PBE+D3 gives a neutral indium monovacancy (V_In) in ordered In₀.₅Ga₀.₅P in P3m1, no. 156 (vs. pure elements, 36 atoms/cell) (remark: doubtful: it includes the strain energy of another functional's geometry) a defect formation energy of 2.99 eV.

DFT (PBE) predicts that a neutral silicon-on-niobium antisite (Si_Nb) in YNbSi₄ in Amm2, no. 38 (vs. pure elements, 30 atoms/cell) has a defect formation energy of 3.40 eV.

DFT-LDA gives the (110) surface of RuTi in Pm-3m (6.4 Å film) a specific surface energy of 3.02 J/m^2.

DFT (PBEsol) gives the rock-salt yttrium nitride (110) surface (t_film = 5.1 Å) an average distance from each atom to its closest neighbor of 2.350 Å, a film thickness (nucleus to nucleus) of 3.256 Å and a shortest interatomic distance of 2.334 Å.

r²SCAN+rVV10 gives the (11-20) surface of WC-type NbN in P-6m2 (5.8 Å film) a work function of 4.17 eV. In experiments on NbN (phase not stated), the work function is 3.92 eV.

r2SCAN meta-GGA predicts that tungsten at the hafnium position (W_Hf) in Hf₂GaSb₃ in P4̄m2, no. 115 (12.5% W-doped) has a D(E) averaged from about 0.4 eV below to about 0.4 eV above E_F of 0.322 states/eV per atom.

DFT (PBE) predicts that the (100) surface of CaCO in I4mm (9.0 Å film) (remark: doubtful: it includes the strain energy of another functional's geometry) has a specific surface energy of 0.48 J/m^2.

r2SCAN meta-GGA gives a (100) thin film of MnCoF₄ (t_film ≈ 10 Å, surface ∥ parent {110}_tet, Cl replacing the outermost F) a conduction band minimum below the vacuum level of 5.62 eV.

DFT-LDA gives gallium at the germanium position (Ga_Ge) in GeSi₃C₃Sn in P3m1, no. 156 (1 out of 4) (remark: doubtful: it includes the strain energy of another functional's geometry) a substitution energy of -0.18 eV.

LAK gives bismuth at the tin position (Bi_Sn) in SnSb₂Se₂Te₂ in R3̄m, no. 166 (1 out of 4) a D(E) averaged from about 0.4 eV below to about 0.4 eV above E_F of 0.407 states/eV per atom.

SCAN gives the (001) surface of MgGeO2 in Pnma (15.1 Å film) (remark: doubtful: it includes the strain energy of another functional's geometry) a specific surface energy of 0.55 J/m^2.

DFT (PBEsol) predicts that NbMo in Cmm2 has a D(E) averaged from about 0.4 eV below to about 0.4 eV above E_F of 0.713 states/eV per atom.

DFT (PBEsol) gives a 2D sheet of SnTe (tin telluride) in R3̄m, no. 166 (3 layers thick) a conduction band minimum below the vacuum level of 4.23 eV. As measured, SnTe (cubic, Fm-3m) has an electron affinity of 4.5 eV (298 K).

DFT (PBEsol) predicts that ordered FeTe₀.₇₅S₁.₂₅ in R3, no. 146 (remark: doubtful: it includes the strain energy of another functional's geometry) has a mixing enthalpy with respect to Pa3̄ FeTe₂ and Pa3̄ FeS₂ of 117.3 meV per atom.

WC predicts that the (010) surface of ZnBi in Pbca (8.1 Å film) has a conduction band minimum below the vacuum level of 4.04 eV.

revPBE gives LiScTeSe in R3m, no. 160 a calculated VBM–CBM gap of 0.92 eV.

DFT (PBE) gives the TaNbAsP (010) surface in Imm2, no. 44 (t_film = 3.4 Å) (remark: doubtful: the gap is so narrow that the bands may be crossed or inverted) a calculated min. direct gap of 0.101 eV.

DFT (PBEsol) predicts that the Al₃P₂As (010) surface in Imm2, no. 44 (t_film = 17.6 Å) has a conduction band minimum below the vacuum level of 4.62 eV.

MS2 gives HfWO₄ in Pc, no. 7 (remark: doubtful: it includes the strain energy of another functional's geometry) an enthalpy of formation of -2.63 eV/atom.

r2SCAN meta-GGA predicts that a sheet of CdTiCl6 has an E_vac − E_VBM of 8.17 eV.

HSE06@PBE predicts that a 2D sheet of 2H-tungsten ditelluride in P6₃/mmc, no. 194 (4 layers thick) has an E_vac − E_VBM of 4.73 eV.

DFT (PBE) predicts that the (100) surface of GeC3 in Imm2 (4.2 Å film) (remark: doubtful: it includes the strain energy of another functional's geometry) has a specific surface energy of 1.13 J/m^2.

DFT (PBE) gives the ordered Hf₀.₅Zr₀.₅N (110) surface in P4/mmm, no. 123 (t_film = 9.1 Å) an average distance from each atom to its closest neighbor of 2.219 Å, a film thickness (nucleus to nucleus) of 7.012 Å and a shortest interatomic distance of 2.139 Å.

PBE+U gives the (001) surface of TiO2-II in Pbcn (9.8 Å film) a specific surface energy of 1.22 J/m^2. In the lab, TiO2 (rutile, P42/mnm) shows a mean surface energy of 2.2 J/m² (calorimetry).

DFT (PBE) predicts that a neutral scandium monovacancy (V_Sc) (site 4 of 4) in ordered Sc₀.₅Al₀.₅N in P3m1, no. 156 (vs. pure elements, 48 atoms/cell) has a defect formation energy of 9.51 eV.

DFT (PBEsol) gives a neutral tantalum monovacancy (V_Ta) in M'-yttrium tantalate in P2/c, no. 13 (vs. pure elements, 24 atoms/cell) (remark: doubtful) a defect formation energy of 18.50 eV.

DFT (PBEsol) gives AuAg in R-3m (remark: doubtful: it includes the strain energy of another functional's geometry) an enthalpy of formation of -0.02 eV/atom. As measured, Ag0.5Au0.5 (alloy, Fm-3m) has a formation enthalpy of -0.95 kcal/mol (solid solution).

r2SCAN meta-GGA predicts that La₂Pd₄As₃P in Amm2, no. 38 has a volume of 19.1 Å³ per atom.

DFT-LDA gives the SnSb₂S₂Te₂ (101̄1) surface in R3̄m, no. 166 (t_film = 3.5 Å) (remark: doubtful) a work function of 4.81 eV.

LDA (VWN) gives the (110) surface of HfTiC2 in P4/mmm (8.9 Å film) a D(E) averaged from about 0.2 eV below to about 0.2 eV above E_F of 0.179 states/eV per atom.

r²SCAN+SOC predicts that hafnium at the tantalum position (Hf_Ta) in TiTaSi₂ in P6̄m2, no. 187 (1 out of 9) (remark: doubtful: it includes the strain energy of another functional's geometry) has a substitution energy of -0.08 eV.

DFT (PBEsol) predicts that the neutral hydrogen interstitial (Hᵢ) in ThAu in Cmcm, no. 63 (+1.5% biaxial (001) strain, 24-atom supercell, Au-rich conditions) has a defect formation energy of -0.92 eV.